| compound | theory | electron barrier [eV] |
|---|---|---|
| strontium(001)/tin dioxide (100) | r2SCAN+rVV10 with HSE06 band edges | -0.84 |